First-principles data

monoclinic HfO2 (space group P21/c), interstitial Fe, charge +3, 3 unpaired electrons, no free-carrier scattering, 1e20 defects/cm³
functional: r2SCAN + T-matrix and Boltzmann transport
remark: this method missed its lab check on dopants that give free carriers; the defect's scattering is probably a little low; leaves out scattering by the defect's spin or reorientation; the host's anharmonic force constants fit less well than usual
mean defect scattering rate of 1.5 THz phonons: 7.0 ns⁻¹
mean defect scattering rate of 2 THz phonons: 22 ns⁻¹
mean defect scattering rate of 3 THz phonons: 81 ns⁻¹
mean defect scattering rate of 4 THz phonons: 110 ns⁻¹
mean defect scattering rate of 6 THz phonons: 130 ns⁻¹
mean defect scattering rate of 8 THz phonons: 120 ns⁻¹

gaseous CoF2Cl⁻, quartet, anion of: chlorodifluorocobalt
functional: ωB97X-D3(BJ)
vibrational zero-point energy: 0.107 eV

HfSiO4 (space group I41/amd), B on Si's site, charge -1, atom: O with 1 B at 1.51 Å and 2 Hf at 2.11 to 2.19 Å, 1.5 Å from the defect
functional: HSE06 ΔSCF on r2SCAN geometries
remark: such values missed their lab check
O 1s core-level shift relative to the perfect crystal: -1.10 eV

amorphous indium gallium zinc oxide with an atomic ratio of In:Ga:Zn = 1:3:6, 84 O atoms, defect-free, melt-quenched sample 3
functional: DFT (r2SCAN)
remark: not checked against measurements; a learned potential made the glass
site-averaged initial-state O 1s core-electron binding energy (CEBE) shift in the 1 In + 1 Ga + 2 Zn coordination environment (8 sites, zero at the mean of all O): 0.10 eV
average initial-state O 1s binding energy shift of the 3 atoms bonded to 1 In and 2 Zn, relative to the average over all O atoms: -0.28 eV
average initial-state O 1s binding energy shift of the 9 atoms bonded to 1 In and 3 Zn, relative to the average over all O atoms: -0.18 eV
average initial-state O 1s binding energy shift of the 3 atoms coordinated by 3 Zn, relative to the average over all O atoms: -0.43 eV
average initial-state O 1s binding energy shift of the 3 atoms coordinated by 4 Zn, relative to the average over all O atoms: -0.18 eV

Cl-terminated Si(001)-(2×1), reaction PH3(g) + Cl* → PH2* + HCl(g) (exchange with a surface group; the two bonds swap partners) at a surface Ge atom next to Ge, 2.36 nm² surface cell
functional: RPBE//r2SCAN+rVV10
remark: not checked against measurements
barrier height referenced to the adsorbed state: 1.42 eV
ΔETS with reactants at infinite separation as reference: 1.48 eV
Ea,rev (from an intermediate): 0.13 eV

Ru (space group #194), I1-type BSF on (0001), 3% tensile strain normal to the plane, including the work done against the constant normal stress
functional: DFT (r2SCAN)
remark: not checked against measurements
fault energy per unit area: 282 mJ/m²

α-cristobalite SiO₂(101) with 4.9 Q3 silanols per nm², etch step (*O)2Si(OH)2 + H3PO4(g) → (*O)Si(OH)2(OPO(OH)2) + *OH (H3PO4 breaking the Si-O back bond; once the site has reacted with 1 H2O), 1.63 nm² surface cell
functional: transition-state theory on HSE06-D3(BJ)//r2SCAN+rVV10
remark: r2SCAN+rVV10 missed its lab check on barriers; a higher saddle may lie on the way; the saddle may be that of another motion
log10(rate/s⁻¹) per free site, from the gas at 1 Torr and 600 °C: -0.4
common logarithm of the elementary-step rate constant in s⁻¹ at 25 °C, referenced to the adsorbed state: -10.8
common logarithm of the elementary-step rate constant in s⁻¹ at 250 °C, referenced to the adsorbed state: -1.1
common logarithm of the elementary-step rate constant in s⁻¹ at 600 °C, referenced to the adsorbed state: 4.1

substitutional Cl at the O site in low-density amorphous InGaZnO₄ (ρ = 5.53 g/cm³), O position, pre-defect bond distances (Å): 1.86 (Ga), 1.94 (Zn), 2.32 (In), 2.40 (In)
functional: HISS
remark: a learned potential made the glass; not checked against measurements; one site in one model; the ion has left its site, so it's more like an interstitial near a neutral vacancy; includes a lasting rearrangement of the glass; a lower form of another sort isn't counted
(+1/-1) defect level below the bottom of the conduction band: 0.02 eV